r2SCAN+rVV10 predicts that interstitial N at the coincidence interface of Si-terminated CoSi2(111) with two sheets of graphene (one solute atom per 1.10 nm², matched at 3:7 surface cells, rotated by 10.9°, graphene strained by 0.1% and 0.1%) (remark: not checked against measurements; an idealized interface, with no sites tried inside the graphene) has a free-surface segregation energy from an interstitial site in bulk CoSi2 (negative if bound) (solute on the graphene fracture surface) of 2.86 eV. r2SCAN meta-GGA gives interstitial H at the coincidence interface of Si-terminated CoSi2(111) with β-Si3N4(0001) (one solute atom per 0.49 nm², matched at 4:1 surface cells, rotated by 0°, Si3N4 strained by -1.2% and -1.2%) (remark: not checked against measurements; an idealized interface, with no sites tried inside the Si3N4; may not be fully relaxed; the fracture surfaces are metastable) a surface segregation energy of an interstitial solute from bulk CoSi$_2$ onto the CoSi$_2$ fracture surface (< 0 when bound) of -1.46 eV. r2SCAN meta-GGA gives the interfacial boron interstitial in coincidence-matched CoSi$_2$(111)/3C-SiC(111) with Si termination on both slabs (1.10 nm² of interface per solute atom, surface cell ratio 9:13, relative rotation 13.9°, residual SiC strain 1.5% / 1.5%) (remark: not checked against measurements; an idealized interface, with no sites tried inside the SiC) a surface segregation energy of an interstitial solute from bulk CoSi$_2$ onto the CoSi$_2$ fracture surface (< 0 when bound) of -2.10 eV. r2SCAN meta-GGA gives interstitial H at the coincidence interface of Si-terminated CoSi2(111) with N-terminated wurtzite AlN(000-1) (one solute atom per 1.10 nm², matched at 9:13 surface cells, rotated by 13.9°, AlN strained by 0.7% and 0.7%) (remark: not checked against measurements; an idealized interface, with no sites tried inside the AlN; the conductor would break within itself first; includes a transfer of charge that parted faces wouldn't have) an E$_{FS}$^seg, bulk CoSi$_2$ interstitial site to AlN fracture surface (negative if bound) of -3.38 eV. r2SCAN meta-GGA predicts that interstitial oxygen at the commensurate interface between Ru(0001) and silicon-terminated CoSi$_2$(111) (area per solute 0.86 nm², surface cell ratio 7:13, relative rotation 5.2°, residual Ru strain 2% / 2%) (remark: not checked against measurements; an idealized interface, with no sites tried inside the Ru; the conductor would break within itself first) has a free-surface segregation energy from an interstitial site in bulk CoSi2 (negative if bound) (solute on the Ru fracture surface) of -2.18 eV. r2SCAN meta-GGA predicts that interstitial hydrogen at the coincidence interface joining Si-terminated CoSi$_2$(111) and N-terminated WC-type TaN(0001) (0.86 nm² of interface per solute atom, surface cell ratio 7:12, relative rotation 10.9°, residual TaN strain -2.2% / -2.2%) (remark: not checked against measurements; an idealized interface, with no sites tried inside the TaN; a lower structure may exist; the clean interface may be only metastable; the conductor would break within itself first; the fracture surfaces are metastable) has an E$_{FS}$^seg, bulk CoSi$_2$ interstitial site to TaN fracture surface (negative if bound) of -2.21 eV.